crystal, space group, case, functional, frequency of the lowest Γ-point optical mode (negative values denote imaginary frequencies) [cm⁻¹]
Nb2AlC, R-3m, +3% biaxial strain in the (0001) plane, r²SCAN, 159.4
hexagonal V₂ZrC, "P6₃/mmc, #194", -, GGA-PBEsol, -87.49